hexagonal PbSc3B5 (P-6m2) by r2SCAN meta-GGA -> ρ_calc 5.77 g/cm3, cohesive energy per atom 5.85 eV/atom, Fermi-level density of states 0.36 per eV per atom
monoclinic GdSiBO5 (P21/c) by r2SCAN meta-GGA -> ρ_calc 5.31 g/cm3, energy relative to competing phases -3 meV/atom, cohesive energy per atom 6.81 eV/atom
HfGeTe (P4/nmm) by r2SCAN meta-GGA -> ρ_calc 8.86 g/cm3, energy relative to competing phases -25 meV/atom, cohesive energy per atom 4.96 eV/atom, Fermi-level density of states 0.20 per eV per atom [measured: density = 9.88 g/cm³ (tetragonal, X-ray density)]
Ac2TeSe (Fd-3m) by r²SCAN+rVV10 -> ρ_calc 8.05 g/cm3, energy relative to competing phases 0 meV/atom, cohesive energy per atom 5.19 eV/atom, Fermi-level density of states 0.48 per eV per atom
Y3C2 (P-3m1) by r²SCAN+rVV10 -> ρ_calc 4.60 g/cm3, cohesive energy per atom 6.12 eV/atom, Fermi-level density of states 0.35 per eV per atom
tetragonal InLa3As3 (P4/nmm) by r2SCAN meta-GGA -> ρ_calc 6.13 g/cm3, energy relative to competing phases 13 meV/atom, cohesive energy per atom 4.82 eV/atom, Fermi-level density of states 0.20 per eV per atom
tetragonal BiYO3 (P4/nmm) by r2SCAN meta-GGA -> ρ_calc 7.18 g/cm3, energy relative to competing phases 57 meV/atom, cohesive energy per atom 5.53 eV/atom
monoclinic LiSr8Cu3As7O32S (Pm) by r²SCAN+U -> ρ_calc 4.11 g/cm3, energy relative to competing phases 30 meV/atom